First-principles data

With a mean-field microkinetic model on r2SCAN+rVV10//rev-vdW-DF2 (worse than guessing on published processes), we obtain for thermal ALD of Rh on Rh(111) from Rh(Me-amd)(CO)2, then (CH3)2NNH2 (doses: 10 Pa for 2 s then 100 Pa for 10 s, with 5 s purges, Me-amd: N,N'-dimethylacetamidinate) (remark: this model missed its lab check; the model has no sink for the precursor's carbon, so any that stays limits growth; the slab's lower magnetic state isn't used; unlimited, CVD-like growth from an endless supply of gas, with solid C favoured) a net Rh growth per cycle (400 °C) of 12 atoms/nm².